formula; case; theory; remark; TS W···O distance (bond cleavage) [Å]; ν‡ (magnitude of the imaginary frequency, fixed slab) [cm⁻¹]; net Bader charge of the adsorbate at the transition state [e]; zero-point energy correction to the forward activation energy [eV]
WOCl4* dissociation to WCl4* + O* over O-precovered (12.1 nm⁻²), Si-terminated tetragonal WSi2(112); simulation cell of 1.24 nm² in the surface plane; rev-vdW-DF2; "the barrier may be far too high, as the path may not begin at the reactant's lowest pose; the surface itself rearranges; the layer rearranges into a higher form than its reference, and a lower one may exist; may include a further rebuilding of the surface"; 3.01; 37; -2.39; 0.00